Crystal & Space group & Case & Method & Remark & Result \\
\hline
amorphous gallium-zinc oxide (1:2 Ga:Zn) & - & Zn atom (bonded to 4 O; 3.92 Å from the defect) at an O vacancy holding one H (charge +1; as H on metal; the missing O was bonded to 1 Ga and 2 Zn; nearest metals Ga at 1.7 Å, Zn at 1.9 Å, Zn at 3.3 Å, Zn at 3.3 Å and Ga at 3.3 Å) & LAK on r²SCAN geometries & such values missed their lab check; a learned potential made the glass & ⁶⁷Zn NMR quadrupolar coupling parameter C_Q 20.8 MHz \\
rhombohedral perovskite lanthanum aluminum oxide & - & Ca-for-La substitution, in its lowest form at each charge & r2SCAN meta-GGA & rough, as the host's stress is far from linear; not checked against measurements & relaxation volume ΔV$_{rel}$ of the -1 charge state, Fermi energy at the valence band edge -2.2 Å3; Ω$_{rel}$ for q = -1 with E$_{F}$ at the conduction-band minimum -1.2 Å3; strain derivative of the defect formation energy, dE_f/dε, for biaxial tension in the (001) plane, q = -1, E$_{F}$ at the VBM 47 meV/%; strain derivative of the defect formation energy under uniaxial tension along [100], charge state -1, Fermi level at the VBM 11 meV/% \\
O vacancy in the interfacial region between an amorphous Al$_{2}$O$_{3}$ film and the ZnO(11-20) substrate & - & 5.5 Å into the ZnO from interface 1, total charge 0, reaction: the O vacancy + H2 → 2 H on its cations & r²SCAN + harmonic transition-state theory & one path at one site in one model; only H's modes are counted; no tunnelling; not checked against measurements & forward H/D kinetic isotope effect at 125 °C 3.9; forward H/D kinetic isotope effect at 400 °C 2.5; deuterium kinetic isotope effect (k$_{H}$/k$_{D}$) for the backward reaction at 125 °C 2.2; deuterium kinetic isotope effect (k$_{H}$/k$_{D}$) for the backward reaction at 400 °C 1.7 \\
vanadium disilicide & P6$_{2}$22 & C interstitial, most stable site, C next to 4 Si and 4 V & r2SCAN meta-GGA & - & minimum C-Si distance 1.93 Å; minimum C-V distance 2.47 Å; distance from C to the nearest ideal Si lattice site 1.66 Å \\
InGaAs$_{2}$ & - & Ga primary knock-on atom (PKA), CuAu-ordered zinc blende structure, bonded to 4 As, 144-atom cell at 0 K, kicked about 3° off [111], 5° from pointing at a bonded neighbour, on a line that passes 0.2 Å from the As atom 2.5 Å ahead & r²SCAN molecular dynamics & not checked against measurements & E$_{stored}$ (relaxed defects, E$_{PKA}$ = 13.1 eV) 3.52 eV; E$_{stored}$ (relaxed defects, E$_{PKA}$ = 14.3 eV) 2.74 eV; E$_{stored}$ (relaxed defects, E$_{PKA}$ = 15.7 eV) 5.38 eV; E$_{stored}$ (relaxed defects, E$_{PKA}$ = 17.2 eV) 5.51 eV \\
gaseous TaCl5(NMe3) & - & name: pentachloro(trimethylamine)tantalum & G0W0@ωB97X-D3(BJ)//ωB97X-D3(BJ) & not checked against measurements & binding energy of occupied level 1 counted down from the HOMO, degenerate levels counted once 10.6 eV; binding energy of occupied level 2 counted down from the HOMO, degenerate levels counted once 11.1 eV; binding energy of occupied level 3 counted down from the HOMO, degenerate levels counted once 11.2 eV; binding energy of occupied level 4 counted down from the HOMO, degenerate levels counted once 11.3 eV; binding energy of occupied level 5 counted down from the HOMO, degenerate levels counted once 11.3 eV; binding energy of occupied level 6 counted down from the HOMO, degenerate levels counted once 12.1 eV \\
O vacancy close to the GaN(0001)/HfO$_{2}$ interface & - & 2.1 Å into the amorphous HfO2 from interface 2, the N face, (000-1), of GaN against HfO2, at a site bonded to 3 Hf & HSE06 hybrid DFT & one site in one model & M$_{tot}$ (spin) for charge state +2 0.00 μB; shortest Hf···Hf separation across the vacancy, charge state +2 3.62 Å \\
wurtzite zinc monoxide & P6$_{3}$mc & Si–Mg defect pair (Si$_\text{Zn}$–Mg$_\text{Zn}$), charge +2, Cs symmetry, local vibrational mode: the 2nd highest of 9 found about its light atoms & r2SCAN meta-GGA & its lab check passed, but had no case like this; further local modes may be missing & harmonic vibrational frequency 833 cm⁻¹; harmonic frequency with the defect's ²⁸Si replaced by ³⁰Si 821 cm⁻¹ \\
amorphous In-Zn oxide (In:Zn = 1:2) & - & In atom (with a share of the trapped electrons; neighbours O at 2.08, 2.14 and 2.24 Å; nearest metal Zn at 2.46 Å; 3.08 Å from the defect) at an O vacancy holding one H (charge -1; as H on metal; the missing O was bonded to 3 Zn; nearest metals Zn at 1.7 Å, Zn at 1.7 Å, Zn at 2.8 Å, Zn at 3.1 Å and In at 3.1 Å) & r²SCAN ΔSCF & not checked against measurements; a learned potential made the glass; it may ionize in a larger cell; metals trap two of the electrons, and in HSE06 such forms are almost never as stable as charge +1; includes a lasting rearrangement of the glass; without the cell's charged background, about 0.2 eV higher per unit of positive charge & ΔBE(In 3d) relative to the In mean in the defect-free film -0.65 eV \\
nonpolar o-phase (Pbcn) HfO$_{2}$ (010) film with 6 layers of metal ions and vacuum on both sides & - & indexed on a 4.9 × 5.7 × 5.2 Å cell, with 1 H2O taken up on each face per 25 Å² cell & r²SCAN+rVV10 & not checked against measurements; it may have no barrier to the lower form; only metastable & percent change in the distance between cation planes 1 and 2 with respect to the bulk (counting inward from each surface and averaging the two) -1.1 %; percent change in the distance between cation planes 2 and 3 with respect to the bulk (counting inward from each surface and averaging the two) -0.2 %; percent change in the distance between cation planes 3 and 4 with respect to the bulk (counting inward from each surface and averaging the two) -0.2 % \\
amorphous indium-gallium oxide (1:5 In:Ga) & - & O atom (of a hydroxyl; neighbours Ga at 1.87 Å (which has 4 O), In at 2.19 Å (5 O); H at 0.999 Å; 1.0 Å from the defect) at interstitial H (charge +1; as a hydroxyl; nearest metals Ga at 2.4 Å, In at 2.6 Å, Ga at 2.7 Å, Ga at 2.9 Å and Ga at 3.0 Å), 1 eV broadening, energy scale calibrated to ZnO's measured peak & r²SCAN with a full core hole & such values missed their lab check; a learned potential made the glass & O K-edge absorption onset at a cross section of 0.25 Mb 533.56 eV; centre of gravity of the oxygen K-edge X-ray absorption spectrum over 528–548 eV 539.56 eV; O K-edge XAS peak position (only peak) 539.0 eV \\
Mo(NH$_{3}$)P(PF$_{3}$)$_{2}$ on β-Mo$_{2}$N(001) with both Mo and N atoms in the terminating layer & - & - & optB88-vdW//rev-vdW-DF2 & the same calculation in rev-vdW-DF2 missed its lab check & E$_{form}$ (ref. Mo(s), HF(g), PH$_{3}$(g), NH$_{3}$(g), H$_{2}$(g)) -8.47 eV \\
SiH$_{3}$* on iPr-DAD-precovered Si-terminated CoSi$_{2}$(111) (0.7 iPr-DAD per nm²) & - & 1.49 nm² cell, iPr-dad: 1,4-diisopropyl-1,4-diazabutadiene & RPBE//rev-vdW-DF2 & the same calculation in rev-vdW-DF2 missed its lab check on clean surfaces; the clean surface's cell may differ in width & E$_{ads}$ − E$_{ads}$(clean surface), positive if weaker -0.03 eV \\
reaction Ru(CH2CHCH2)2(cod)* → Ru(CH2CHCH2)(cod)* + CH2CHCH2* on Ru(0001) precovered with 7.5 CO per nm² & - & 1.59 nm² cell, cod: 1,5-cyclooctadiene & harmonic transition-state theory on r²SCAN+rVV10//rev-vdW-DF2 & the same calculation in rev-vdW-DF2 missed its lab check on clean surfaces' barriers; the barrier may be too high, as the path starts above the reactants' lowest state; the saddle has no imaginary mode on a rigid slab; a lower path may have been missed; the saddle is mainly another motion than the bond's breaking; may be too fast, as any rise to the separated fragments isn't counted & log10(k$_{f}$/s⁻¹) at 200 °C 5.4; log10(k$_{f}$/s⁻¹) at 300 °C 6.8; log10(k$_{f}$/s⁻¹) at 400 °C 7.7 \\
diamond cubic Si & Fd-3m & Pt on Si's site next to interstitial Li, charge -1, spin 1, about Cs symmetry, nucleus: Si with 4 Si at 2.35 to 2.36 Å, 3.82 Å from the atom with the most spin, mean of 2 alike & PBEsol on HSE06 geometries & the ground state is unsure; sensitive to the k-mesh; rough, as it's sensitive to the k-mesh; the isotropic part lacks core polarization & A$_{iso}$(²⁹Si) -9.21 MHz; anisotropic part b of the silicon-29 hyperfine interaction (where A∥ = a + 2b) -0.94 MHz \\
calcium difluoride & Fm-3m & F–La defect pair (F$_\text{i}$–La$_\text{Ca}$), in its lowest form at each charge & HSE06 hybrid DFT & not checked against measurements & lowest principal elastic dipole moment at charge 0 (positive sign: defect expands the lattice) 6.7 eV; intermediate principal elastic dipole component, charge 0 (sign convention: positive = expansive) 7.8 eV; highest principal component of the elastic dipole tensor, P$_{max}$ (charge state 0, positive for expansion of the host) 7.8 eV \\